DFT results

aluminum niobate (C2/m) / derived from r2SCAN and from AFQMC on cohesion (with the RPA's size correction) / AFQMC cohesive energy per unit volume 0.644 eV/Å³
chalcopyrite CuBSe<sub>2</sub> / AFQMC on cohesion (with the RPA's size correction) / AFQMC cohesive energy 3.97 eV per atom / ratio of the correlation contribution to the total cohesive energy 47 %